Calculated properties

When cation–anion codoped Pca2₁ HfO$_2$ (Al on 6.25% of cation sites, H on 3.12% of anion sites) (fully relaxed, one Hf$_{30}$Al$_2$O$_{62}$H$_2$ special quasirandom structure (SQS), single-domain, x_1 along the long axis and x_3 along P, with P referenced to fluorite) is calculated with DFT (LDA) (remark: not checked against measurements), the 33 component of the piezoelectric stress tensor e is -1.80 C/m2, the 31 component of the piezoelectric stress tensor e is -1.59 C/m2, the 32 component of the piezoelectric stress tensor e is -1.57 C/m2, the 15 component of the piezoelectric stress tensor e is -0.26 C/m2 and the 24 component of the piezoelectric stress tensor e is 0.71 C/m2.